{"formula": "InP(110)-supported Pt_3 cluster (bare support)", "case": "lowest form found, including any reaction with the surface", "xc": "r2SCAN+rVV10", "remark": "this method missed its lab check; may include a change of the surface itself; an atom lies within the surface; it reacts with the surface, and a lower structure may well be missing", "ΔE per atom relative to bulk metal [eV]": -0.10, "cluster binding energy per atom with respect to atoms in vacuum (> 0 if bound) [eV]": 6.21}
{"formula": "2-atom Fe cluster on the β-Si3N4(10-10) surface terminated by 4.5 NH2 and 4.5 NH per nm²", "case": "lowest form found, unreacted with the surface", "xc": "r2SCAN+rVV10", "remark": "this method missed its lab check; the flat form isn't level", "ΔE per atom relative to bulk metal [eV]": 3.15, "cluster binding energy per atom with respect to atoms in vacuum (> 0 if bound) [eV]": 1.74}
{"formula": "Rh_5 on θ-TaN(0001) terminated by 1 ML NH at the next N sites", "case": "lowest form found, unreacted with the surface", "xc": "r2SCAN+rVV10", "remark": "this method missed its lab check; rests on an intact structure that is metastable against reacting with the surface; the program warned about an electronic state; the slab's magnetism may be an artefact; an idealized termination", "ΔE per atom relative to bulk metal [eV]": 2.56, "cluster binding energy per atom with respect to atoms in vacuum (> 0 if bound) [eV]": 3.23}
{"formula": "Re_3 cluster on 1L-MoS2", "case": "lowest form found, unreacted with the surface", "xc": "DFT (PBEsol)", "remark": "the same calculation in r2SCAN+rVV10 missed its lab check; rests on an intact structure that is metastable against reacting with the surface", "ΔE per atom relative to bulk metal [eV]": 4.01, "cluster binding energy per atom with respect to atoms in vacuum (> 0 if bound) [eV]": 4.78}
{"formula": "4-atom Mo cluster on the bare m-WO3(001) surface", "case": "lowest form found, unreacted with the surface", "xc": "DFT (PBEsol)", "remark": "the same calculation in r2SCAN+rVV10 missed its lab check; an atom lies within the surface", "ΔE per atom relative to bulk metal [eV]": 1.59, "cluster binding energy per atom with respect to atoms in vacuum (> 0 if bound) [eV]": 5.52, "fragmentation energy into adsorbed clusters of 2 and 2 atoms [eV]": 0.66}
{"formula": "Ru_5 on the (101) surface of α-cristobalite SiO2 bearing 4.9 Cl atoms per nm²", "case": "lowest form found, unreacted with the surface", "xc": "rev-vdW-DF2", "remark": "the same calculation in r2SCAN+rVV10 missed its lab check; rests on an intact structure that is metastable against reacting with the surface; the heaped form may be barely stable, or a saddle", "ΔE per atom relative to bulk metal [eV]": 3.30, "cluster binding energy per atom with respect to atoms in vacuum (> 0 if bound) [eV]": 3.86, "fragmentation energy into adsorbed clusters of 3 and 2 atoms [eV]": 6.19}
{"formula": "GaN(10-10)-supported Ti_5 cluster (bare support)", "case": "lowest form found, unreacted with the surface", "xc": "rev-vdW-DF2", "remark": "the same calculation in r2SCAN+rVV10 missed its lab check; rests on an intact structure that is metastable against reacting with the surface", "ΔE per atom relative to bulk metal [eV]": 0.61, "cluster binding energy per atom with respect to atoms in vacuum (> 0 if bound) [eV]": 4.78}
{"formula": "Mg_3 on unpassivated Si(100) p(2×2) (buckled-dimer reconstruction)", "case": "lowest form found, unreacted with the surface", "xc": "DFT (PBEsol)", "remark": "the same calculation in r2SCAN+rVV10 missed its lab check; a cluster fell apart in this method; the heaped form may be barely stable, or a saddle", "ΔE per atom relative to bulk metal [eV]": -0.16, "cluster binding energy per atom with respect to atoms in vacuum (> 0 if bound) [eV]": 1.87}
{"formula": "Ta_6 adsorbed on pristine rutile TiO2(110)", "case": "lowest form found, unreacted with the surface", "xc": "rev-vdW-DF2", "remark": "the same calculation in r2SCAN+rVV10 missed its lab check; rests on an intact structure that is metastable against reacting with the surface; a cluster reacted with the surface in this method; depends on the slab's thickness", "ΔE per atom relative to bulk metal [eV]": 1.48, "cluster binding energy per atom with respect to atoms in vacuum (> 0 if bound) [eV]": 6.77, "fragmentation energy into adsorbed clusters of 4 and 2 atoms [eV]": 0.65, "fragmentation energy into adsorbed clusters of 3 and 3 atoms [eV]": 2.74}
{"formula": "Au_2/F-TiN(111) (full F layer on the next N sites)", "case": "lowest form found, unreacted with the surface", "xc": "DFT (PBEsol)", "remark": "the same calculation in r2SCAN+rVV10 missed its lab check; a cluster changed between flat and heaped in this method; an idealized termination", "ΔE per atom relative to bulk metal [eV]": 2.30, "cluster binding energy per atom with respect to atoms in vacuum (> 0 if bound) [eV]": 1.43}
{"formula": "4-atom Mg cluster on the bare m-HfO2(-111) surface", "case": "lowest form found, unreacted with the surface", "xc": "rev-vdW-DF2", "remark": "the same calculation in r2SCAN+rVV10 missed its lab check; the flat form isn't level", "ΔE per atom relative to bulk metal [eV]": 0.44, "cluster binding energy per atom with respect to atoms in vacuum (> 0 if bound) [eV]": 0.94, "fragmentation energy into adsorbed clusters of 2 and 2 atoms [eV]": 0.85}
{"formula": "a 4-atom Rh cluster on bare monoclinic ZrO2(-111)", "case": "lowest form found, unreacted with the surface", "xc": "r2SCAN+rVV10", "remark": "this method missed its lab check", "ΔE per atom relative to bulk metal [eV]": 2.07, "cluster binding energy per atom with respect to atoms in vacuum (> 0 if bound) [eV]": 3.72, "fragmentation energy into adsorbed clusters of 2 and 2 atoms [eV]": 1.42}
{"formula": "4-atom Al cluster on clean TiSi2(001) in the C54 structure", "case": "lowest form found, unreacted with the surface", "xc": "RPBE", "remark": "the same calculation in r2SCAN+rVV10 missed its lab check; the thin slab distorts; the surface is metastable, as it has a lower form", "ΔE per atom relative to bulk metal [eV]": 0.02, "cluster binding energy per atom with respect to atoms in vacuum (> 0 if bound) [eV]": 3.14, "fragmentation energy into adsorbed clusters of 2 and 2 atoms [eV]": 0.30}